According to r2SCAN with spin–orbit coupling, electron carriers in Ba2SrS3 (No. 164) has a (PF/τ)_max (300 K) of 11 ×10¹⁰ W/(m K² s), a (PF/τ)_max (600 K) of 29 ×10¹⁰ W/(m K² s) and a (PF/τ)_max (900 K) of 50 ×10¹⁰ W/(m K² s).

According to HSE06 with spin–orbit coupling, electron carriers in NbPtGa (No. 216) has a largest ratio of power factor to scattering time at 600 K with a thermopower of at least 100 μV/K in magnitude of 20 ×10¹⁰ W/(m K² s) and a largest ratio of power factor to scattering time at 900 K with a thermopower of at least 100 μV/K in magnitude of 45 ×10¹⁰ W/(m K² s).

According to HSE06 with spin–orbit coupling, p-type carriers in Sr3P3N7 (No. 13) has a (PF/τ)_max (300 K) of 14 ×10¹⁰ W/(m K² s), a (PF/τ)_max (600 K) of 26 ×10¹⁰ W/(m K² s) and a (PF/τ)_max (900 K) of 32 ×10¹⁰ W/(m K² s).

At the r2SCAN with spin–orbit coupling level, p-type carriers in CuGeAsS (No. 160) (remark: The undoped crystal's own electrons and holes change the coefficient by 10 μV/K or more up to 10²⁰ per cm³ at 300 K, up to 10²⁰ at 600 K and up to 10²¹ at 900 K, and the second set's often at heavier doping and lower temperature too. Those values, of which some even have their sign reversed, hang on the overlap, and on giving electrons and holes the same relaxation time. r2SCAN can close a real gap. HSE06 gives these bands a gap of 0.40 eV) shows a (PF/τ)_max (300 K) of 7.5 ×10¹⁰ W/(m K² s), a (PF/τ)_max (600 K) of 20 ×10¹⁰ W/(m K² s) and a (PF/τ)_max (900 K) of 30 ×10¹⁰ W/(m K² s).

At the HSE06 with spin–orbit coupling level, electrons in CuNbF6 (Fm-3m) (remark: The electrons are so heavy that they may hop rather than move in bands, which the calculation assumes) shows a (PF/τ)_max (300 K) of 8.5 ×10¹⁰ W/(m K² s), a (PF/τ)_max (600 K) of 5.7 ×10¹⁰ W/(m K² s) and a (PF/τ)_max (900 K) of 4.1 ×10¹⁰ W/(m K² s).

At the r2SCAN with spin–orbit coupling level, electron carriers in A-type Y2O3 shows a largest ratio of power factor to scattering time at 600 K with a thermopower of at least 100 μV/K in magnitude of 22 ×10¹⁰ W/(m K² s).

According to r2SCAN with spin–orbit coupling, electron carriers in triclinic WO3 (No. 2) has a (PF/τ)_max (300 K) of 15 ×10¹⁰ W/(m K² s), a (PF/τ)_max (600 K) of 29 ×10¹⁰ W/(m K² s) and a (PF/τ)_max (900 K) of 45 ×10¹⁰ W/(m K² s).

According to r2SCAN with spin–orbit coupling, p-type carriers in beta-HfNBr has a (PF/τ)_max (300 K) of 5.0 ×10¹⁰ W/(m K² s), a (PF/τ)_max (600 K) of 12 ×10¹⁰ W/(m K² s) and a (PF/τ)_max (900 K) of 18 ×10¹⁰ W/(m K² s).